{"formula": "tetradymite (Bi₁₄Te₁₃S₈)", "sg": "R3̄", "case": "(0001) face", "xc": "r2SCAN+rVV10", "IP [eV]": 5.53}
{"formula": "(111) monoclinic Ba₂BiTaO₆ surface", "xc": "r2SCAN+rVV10", "IP [eV]": 5.73}
{"formula": "(114) tetragonal In₂SbAs surface", "sg": "P4̄m2", "xc": "r²SCAN", "IP [eV]": 4.90}
{"formula": "(010) orthorhombic CdZn₂S₃ surface", "sg": "Cmc2₁", "xc": "r2SCAN+rVV10", "IP [eV]": 6.21}
{"formula": "(100) tetragonal KTl(CN)₄ surface", "sg": "I4₁/a", "xc": "r2SCAN+rVV10", "IP [eV]": 5.99}
{"formula": "(121) orthorhombic GdScO₃ surface", "sg": "Pnma", "xc": "r²SCAN", "IP [eV]": 6.31}
{"formula": "(001) monoclinic KAg₃Te₂ surface", "sg": "C2/m", "xc": "r2SCAN+rVV10", "IP [eV]": 3.00}
{"formula": "(010) orthorhombic CsDyZnSe₃ surface", "sg": "Cmcm", "xc": "r2SCAN+rVV10", "remark": "4f levels left out", "IP [eV]": 2.95}